DFT results

Calculations on the (010) surface of CoNiGeSi [Pmn21] (15.8 Å film) with r2SCAN yield an electronic density of states near the Fermi level (within about 0.2 eV) of 0.529 states/eV per atom.

Calculations on a (10-10) film of MnNbAs<sub>2</sub> (with a thickness of about 9 Å) with PBE yield a workfunction of 4.74 eV.

With PBEsol, we obtain for Sn<sub>4</sub>GeC<sub>3</sub> [P-43m] a calculated electronic gap between occupied and empty levels of 0.000 eV.

With HSE06@PBE, we obtain for a neutral S-on-Se antisite defect in ordered CdS<sub>0.5</sub>Se<sub>0.5</sub> [R3m] (calculated in a cell of 28 atoms) a calculated largest gap near E<sub>F</sub> of 1.580 eV and a calculated electronic gap between occupied and empty levels of 1.580 eV.

Calculations on Ti<sub>2</sub>ZrNbSi<sub>8</sub> [Cm] with SevenNet-l3i5 (machine-learned potential) yield a volume per atom of 15.1 Å³/atom.

With r2SCAN+D3(BJ)-ATM, we obtain for a neutral vacancy on the Rh sublattice in CsCl-type ScRh (calculated in a cell of 32 atoms) a largest on-site spin moment of 0.057 μ_B.

With PBE, we obtain for a (101) film of TiSb<sub>2</sub> (with a thickness of about 11 Å) an electronic density of states near the Fermi level (within about 0.2 eV) of 0.609 states/eV per atom.

Calculations on Cs<sub>3</sub>VCr<sub>2</sub>F<sub>12</sub> [Amm2] with PET-OMat-S (machine-learned potential) yield a Voigt–Reuss–Hill shear modulus of 15.91 GPa, a polycrystalline Young's modulus (Hill) of 40.16 GPa, a highest Γ-point phonon frequency of the simulation cell of 584.4 1/cm, a CsVF<sub>4</sub>–CsCrF<sub>4</sub> mixing energy (P-62m endmembers as reference) of 0.052 meV/atom, a Poisson's ratio (Voigt–Reuss–Hill average) of 0.262 and a longitudinal sound speed in the polycrystalline material of 3.571 km s⁻¹.

With r2SCAN, we obtain for the (11-20) facet of AlBN<sub>2</sub> [P3m1] (8.6 Å thick layer) an average distance from each atom to its closest neighbor of 1.590 Å, a film thickness t from the outermost nuclear positions of 7.423 Å and a shortest nearest-neighbor distance of 1.437 Å.

With PBE, we obtain for the (100) surface of CsRbGa2S4 [C2] (10.6 Å film) an average distance from each atom to its closest neighbor of 2.576 Å, a film thickness t from the outermost nuclear positions of 9.427 Å and a shortest nearest-neighbor distance of 2.298 Å.

Calculations on cuprite (Cu<sub>2</sub>O) with PBE yield a lattice parameter a of 4.297 Å, a crystal density of 5.989 g/cm3, an average distance from each atom to its closest neighbor of 1.861 Å and a shortest nearest-neighbor distance of 1.861 Å. When it is measured, a = 4.27 Å (cuprite) and the density is 6 g/cm³ (cubic).

With HSEsol, we obtain for the (100) facet of KLaHf<sub>2</sub>O<sub>6</sub> [Imm2] (5.9 Å thick layer) a calculated E<sub>gap</sub> of 4.77 eV.